an O vacancy near the interface of HfO2/SiO2 on Si(110), 1.9 Å into the amorphous SiO2 from interface 1, the upper (110) face of Si against SiO2, total charge 0, reaction: Si-Si + H2 → Si-H + H-Si by r2SCAN+rVV10 (remark: one path at one site in one model; not checked against measurements) => initial-state energy relative to the isolated neutral site and gas-phase H<sub>2</sub> 0.29 eV, energy at the top of the minimum-energy path relative to the unreacted neutral site and isolated H<sub>2</sub> 2.01 eV, energy of the reaction-path end point relative to the neutral site and H<sub>2</sub> at infinite separation -0.19 eV
ordinary In–O bond in the vicinity of the interface of amorphous HfO<sub>2</sub> on amorphous In<sub>3</sub>GaZn<sub>2</sub>O<sub>8</sub>, 2.3 Å into the amorphous In3GaZn2O8 from interface 1, total charge 0, reaction: In-O + H2 → In-H + H-O by HISS (remark: one path at one site in one model; the bonds that change differ from those named; not checked against measurements) => initial-state energy relative to the isolated neutral site and gas-phase H<sub>2</sub> 0.46 eV, energy at the top of the minimum-energy path relative to the unreacted neutral site and isolated H<sub>2</sub> 1.59 eV, energy of the reaction-path end point relative to the neutral site and H<sub>2</sub> at infinite separation 1.19 eV
O-vacancy defect near the Hf<sub>0.5</sub>Zr<sub>0.5</sub>O<sub>2</sub>(100) (orthorhombic)/Al<sub>2</sub>O<sub>3</sub> (amorphous) interface, 0.0 Å into the amorphous Al2O3 from interface 1, total charge 0, reaction: among the atoms of the O vacancy + H2, a step that breaks Al-H and Al-H and forms Zr-H and Hf-H by r2SCAN+rVV10 (remark: one path at one site in one model; not checked against measurements) => initial-state energy relative to the isolated neutral site and gas-phase H<sub>2</sub> -1.34 eV
O vacancy near the interface of nitrided SiO2 on Si(001), 5.0 Å into the amorphous SiO2 from interface 1, total charge 0, reaction: Si-Si + H2 → Si-H + H-Si by RPBE (remark: one path at one site in one model; not checked against measurements) => initial-state energy relative to the isolated neutral site and gas-phase H<sub>2</sub> 0.09 eV, energy at the top of the minimum-energy path relative to the unreacted neutral site and isolated H<sub>2</sub> 2.66 eV, energy of the reaction-path end point relative to the neutral site and H<sub>2</sub> at infinite separation 0.77 eV
oxygen vacancy (V_O) close to the interface between amorphous Al<sub>2</sub>O<sub>3</sub> and amorphous InGa<sub>3</sub>Zn<sub>2</sub>O<sub>8</sub>, 0.3 Å into the amorphous InGa3Zn2O8 from interface 1, total charge 0, reaction: the O vacancy + H2 → 2 H on its cations by DFT-r2SCAN (remark: one path at one site in one model; not checked against measurements) => initial-state energy relative to the isolated neutral site and gas-phase H<sub>2</sub> 0.38 eV, energy at the top of the minimum-energy path relative to the unreacted neutral site and isolated H<sub>2</sub> 1.77 eV
O vacancy near the interface between amorphous Al<sub>2</sub>O<sub>3</sub> and bixbyite In<sub>2</sub>O<sub>3</sub>(001), Al<sub>2</sub>O<sub>3</sub> on top, 0.0 Å into the amorphous Al2O3 from interface 2, total charge 0, reaction: the O vacancy + H2 → 2 H on its cations by r2SCAN+rVV10 (remark: one path at one site in one model; not checked against measurements) => initial-state energy relative to the isolated neutral site and gas-phase H<sub>2</sub> 1.03 eV, energy at the top of the minimum-energy path relative to the unreacted neutral site and isolated H<sub>2</sub> 1.33 eV, energy of the reaction-path end point relative to the neutral site and H<sub>2</sub> at infinite separation 0.66 eV
an O vacancy near the interface of SiO2 on 4H-SiC(11-20), 0.0 Å into the amorphous SiO2 from interface 1, total charge 0, reaction: Si-Si + H2 → Si-H + H-Si by HISS (remark: one path at one site in one model; may include a change elsewhere in the stack; the reactants have a lower arrangement; not checked against measurements) => initial-state energy relative to the isolated neutral site and gas-phase H<sub>2</sub> 0.36 eV
a regular Al-O bond near the interface of amorphous HfO2 on amorphous Al2O3, 1.3 Å into the amorphous Al2O3 from interface 1, total charge 0, reaction: Al-O + H2 → Al-H + H-O by RPBE (remark: one path at one site in one model; the bonds that change differ from those named; not checked against measurements) => initial-state energy relative to the isolated neutral site and gas-phase H<sub>2</sub> 1.29 eV, energy at the top of the minimum-energy path relative to the unreacted neutral site and isolated H<sub>2</sub> 2.49 eV, energy of the reaction-path end point relative to the neutral site and H<sub>2</sub> at infinite separation 2.49 eV
ordinary Hf–O bond in the vicinity of the interface of amorphous HfO<sub>2</sub> on amorphous InGaZn<sub>4</sub>O<sub>7</sub>, 1.7 Å into the amorphous HfO2 from interface 2, total charge 0, reaction: Hf-O + H2 → Hf-H + H-O by r2SCAN+rVV10 (remark: one path at one site in one model; not checked against measurements) => initial-state energy relative to the isolated neutral site and gas-phase H<sub>2</sub> 1.88 eV, energy at the top of the minimum-energy path relative to the unreacted neutral site and isolated H<sub>2</sub> 2.19 eV, energy of the reaction-path end point relative to the neutral site and H<sub>2</sub> at infinite separation 1.62 eV
O vacancy near the SiO<sub>2</sub>/Si<sub>0.75</sub>Ge<sub>0.25</sub>(001) interface, with Si<sub>0.75</sub>Ge<sub>0.25</sub> strained to Si, 5.7 Å into the amorphous SiO2 from interface 1, total charge 0, reaction: Si-Si + H2 → Si-H + H-Si by RPBE (remark: one path at one site in one model; not checked against measurements) => initial-state energy relative to the isolated neutral site and gas-phase H<sub>2</sub> 0.95 eV, energy at the top of the minimum-energy path relative to the unreacted neutral site and isolated H<sub>2</sub> 2.70 eV, energy of the reaction-path end point relative to the neutral site and H<sub>2</sub> at infinite separation -0.19 eV
an O vacancy near the interface of Al2O3 on Si(001), 0.2 Å into the amorphous Al2O3 from interface 1, the upper (001) face of Si against Al2O3, total charge 0, reaction: among the atoms of the O vacancy + H2, a step that breaks Si-Si, Al-O, O-Al, O-Al and H-H and forms Si-H, Si-H, Si-H and Al-H by HISS (remark: one path at one site in one model; not checked against measurements) => initial-state energy relative to the isolated neutral site and gas-phase H<sub>2</sub> 0.25 eV, energy of the reaction-path end point relative to the neutral site and H<sub>2</sub> at infinite separation 0.86 eV
oxygen vacancy (V_O) close to the interface between amorphous Al<sub>2</sub>O<sub>3</sub> and amorphous In<sub>3</sub>GaZn<sub>2</sub>O<sub>8</sub>, 2.4 Å into the amorphous In3GaZn2O8 from interface 2, total charge 0, reaction: the O vacancy + H2 → 2 H on its cations by HISS (remark: one path at one site in one model; not checked against measurements) => initial-state energy relative to the isolated neutral site and gas-phase H<sub>2</sub> 0.64 eV, energy at the top of the minimum-energy path relative to the unreacted neutral site and isolated H<sub>2</sub> 2.32 eV, energy of the reaction-path end point relative to the neutral site and H<sub>2</sub> at infinite separation 0.83 eV
ordinary Hf–O bond in the vicinity of the interface of amorphous HfO<sub>2</sub> on amorphous InGa<sub>3</sub>Zn<sub>2</sub>O<sub>8</sub>, 3.0 Å into the amorphous HfO2 from interface 1, total charge 0, reaction: Hf-O + H2 → Hf-H + H-O by RPBE (remark: one path at one site in one model; the reactants have a lower arrangement; not checked against measurements) => initial-state energy relative to the isolated neutral site and gas-phase H<sub>2</sub> 1.71 eV
vacant O site near the junction of GeO<sub>2</sub> with the (001) surface of Ge, 2.1 Å into the amorphous GeO2 from interface 1, total charge 0, reaction: Ge-Ge + H2 → Ge-H + H-Ge by HISS (remark: one path at one site in one model; may include a change elsewhere in the stack; not checked against measurements) => initial-state energy relative to the isolated neutral site and gas-phase H<sub>2</sub> 0.21 eV, energy at the top of the minimum-energy path relative to the unreacted neutral site and isolated H<sub>2</sub> 3.06 eV, energy of the reaction-path end point relative to the neutral site and H<sub>2</sub> at infinite separation 0.90 eV
oxygen vacancy (V_O) close to the interface between amorphous HfO<sub>2</sub> and amorphous InGaZnO<sub>4</sub>, 2.6 Å into the amorphous InGaZnO4 from interface 2, total charge 0, reaction: the O vacancy + H2 → 2 H on its cations by DFT-r2SCAN (remark: one path at one site in one model; not checked against measurements) => initial-state energy relative to the isolated neutral site and gas-phase H<sub>2</sub> 0.67 eV, energy at the top of the minimum-energy path relative to the unreacted neutral site and isolated H<sub>2</sub> 1.17 eV, energy of the reaction-path end point relative to the neutral site and H<sub>2</sub> at infinite separation 0.10 eV
an O vacancy near the interface of amorphous Al2O3 on amorphous InGaZn4O7, 1.4 Å into the amorphous InGaZn4O7 from interface 2, total charge 0, reaction: the O vacancy + H2 → 2 H on its cations by RPBE (remark: one path at one site in one model; the reactants have a lower arrangement; not checked against measurements) => initial-state energy relative to the isolated neutral site and gas-phase H<sub>2</sub> 1.41 eV
V_O near the a-SiO<sub>2</sub>/a-InGaZnO<sub>4</sub> interface, model 2, 6.6 Å into the amorphous InGaZnO4 from interface 1, total charge 0, reaction: the O vacancy + H2 → 2 H on its cations by DFT-r2SCAN (remark: one path at one site in one model; not checked against measurements) => initial-state energy relative to the isolated neutral site and gas-phase H<sub>2</sub> 0.51 eV, energy at the top of the minimum-energy path relative to the unreacted neutral site and isolated H<sub>2</sub> 1.64 eV, energy of the reaction-path end point relative to the neutral site and H<sub>2</sub> at infinite separation -0.19 eV
regular Si-Ge bond near the interface of SiO2 on Ge(001), 0.2 Å into the amorphous SiO2 from interface 2, total charge 0, reaction: Si-Ge + H2 → Si-H + H-Ge by DFT-HSE06 (remark: one path at one site in one model; the reactants have a lower arrangement; not checked against measurements) => initial-state energy relative to the isolated neutral site and gas-phase H<sub>2</sub> 0.14 eV
regular Si-O bond near the interface of SiO2 on the polar faces of GaN, 1.3 Å into the amorphous SiO2 from interface 1, the Ga face, (0001), of GaN against SiO2, total charge 0, reaction: among the atoms of Si-O + H2, a step that breaks Ga-O and H-H and forms Ga-H and O-H by RPBE (remark: one path at one site in one model; not checked against measurements) => initial-state energy relative to the isolated neutral site and gas-phase H<sub>2</sub> 0.29 eV, energy of the reaction-path end point relative to the neutral site and H<sub>2</sub> at infinite separation 0.41 eV
oxygen vacancy near the a-SiO<sub>2</sub>/β-Ga<sub>2</sub>O<sub>3</sub>(-201) interface, 1.0 Å into the β-Ga2O3 from interface 1, total charge 0, reaction: the O vacancy + H2 → 2 H on its cations by RPBE (remark: one path at one site in one model; not checked against measurements) => initial-state energy relative to the isolated neutral site and gas-phase H<sub>2</sub> 0.34 eV, energy at the top of the minimum-energy path relative to the unreacted neutral site and isolated H<sub>2</sub> 2.13 eV, energy of the reaction-path end point relative to the neutral site and H<sub>2</sub> at infinite separation 0.64 eV
regular Hf-O bond near the interface of monoclinic HfO2(001) on amorphous SiO2, 0.3 Å into the monoclinic HfO2 from interface 1, total charge 0, reaction: Hf-O + H2 → Hf-H + H-O by r2SCAN+rVV10 (remark: one path at one site in one model; not checked against measurements) => initial-state energy relative to the isolated neutral site and gas-phase H<sub>2</sub> -0.10 eV, energy at the top of the minimum-energy path relative to the unreacted neutral site and isolated H<sub>2</sub> 1.60 eV, energy of the reaction-path end point relative to the neutral site and H<sub>2</sub> at infinite separation 1.07 eV
vacant O site near the junction of Si<sub>4</sub>O<sub>5</sub>N<sub>2</sub> with the (001) surface of Si, 0.3 Å into the amorphous Si4O5N2 from interface 1, total charge 0, reaction: Si-Si + H2 → Si-H + H-Si by r2SCAN+rVV10 (remark: one path at one site in one model; not checked against measurements) => initial-state energy relative to the isolated neutral site and gas-phase H<sub>2</sub> 0.47 eV, energy at the top of the minimum-energy path relative to the unreacted neutral site and isolated H<sub>2</sub> 1.88 eV, energy of the reaction-path end point relative to the neutral site and H<sub>2</sub> at infinite separation -0.31 eV
O vacancy near the interface of Hf<sub>0.5</sub>Zr<sub>0.5</sub>O<sub>2</sub> on SiO<sub>2</sub> on Si(001), 0.1 Å into the amorphous SiO2 from interface 2, the first interface of SiO2 with Hf0.5Zr0.5O2, total charge 0, reaction: the O vacancy + H2 → 2 H on its cations by RPBE (remark: one path at one site in one model; not checked against measurements) => initial-state energy relative to the isolated neutral site and gas-phase H<sub>2</sub> 1.07 eV, energy at the top of the minimum-energy path relative to the unreacted neutral site and isolated H<sub>2</sub> 1.33 eV, energy of the reaction-path end point relative to the neutral site and H<sub>2</sub> at infinite separation -1.01 eV
regular As-As bond near the Al<sub>2</sub>O<sub>3</sub>/As-terminated In<sub>0.5</sub>Ga<sub>0.5</sub>As(001) interface, 1.2 Å into the In0.5Ga0.5As from interface 1, the upper As-terminated (001) face of In0.5Ga0.5As against Al2O3, total charge 0, reaction: among the atoms of As-As + H2, a step that breaks As-As and H-H and forms As-H and As-H by DFT-HSE06 (remark: one path at one site in one model; not checked against measurements) => initial-state energy relative to the isolated neutral site and gas-phase H<sub>2</sub> 0.27 eV, energy of the reaction-path end point relative to the neutral site and H<sub>2</sub> at infinite separation 0.58 eV
regular Ga-O bond near the interface of Al2O3 on GaN(0001), 0.1 Å into the amorphous Al2O3 from interface 1, the Ga face, (0001), of GaN against Al2O3, total charge 0, reaction: Ga-O + H2 → Ga-H + H-O by HISS (remark: one path at one site in one model; not checked against measurements) => initial-state energy relative to the isolated neutral site and gas-phase H<sub>2</sub> 0.86 eV, energy at the top of the minimum-energy path relative to the unreacted neutral site and isolated H<sub>2</sub> 1.77 eV, energy of the reaction-path end point relative to the neutral site and H<sub>2</sub> at infinite separation 1.34 eV
oxygen vacancy (V_O) close to the interface between amorphous Al<sub>2</sub>O<sub>3</sub> and amorphous SiO<sub>2</sub>, 1.2 Å into the amorphous Al2O3 from interface 1, total charge 0, reaction: the O vacancy + H2 → 2 H on its cations by RPBE (remark: one path at one site in one model; not checked against measurements) => initial-state energy relative to the isolated neutral site and gas-phase H<sub>2</sub> 1.40 eV, energy at the top of the minimum-energy path relative to the unreacted neutral site and isolated H<sub>2</sub> 1.87 eV, energy of the reaction-path end point relative to the neutral site and H<sub>2</sub> at infinite separation -0.79 eV
an S vacancy near the interface of amorphous Al2O3 on monolayer MoS2, 1.5 Å into the monolayer MoS2 from interface 1, total charge 0, reaction: the S vacancy + H2 → 2 H on its cations by HSE06+D3(BJ) (remark: one path at one site in one model; not checked against measurements) => initial-state energy relative to the isolated neutral site and gas-phase H<sub>2</sub> -0.03 eV, energy of the reaction-path end point relative to the neutral site and H<sub>2</sub> at infinite separation -0.54 eV